Computed values

Ir self-diffusion along the coherent interface of Ir(111) with Ru(0001) (commensurate 1:1 supercell, rotated 0°, with Ru strained 0.5%/0.5%) was studied in RPBE (remark: the same calculation in r2SCAN missed its lab check; an idealized interface; metastable, as the host can rebuild around the defect), where its Ir self-interstitial Em ∥ [-101] equals 0.45 eV and its Ir self-interstitial Em ∥ [1-21] equals 0.45 eV.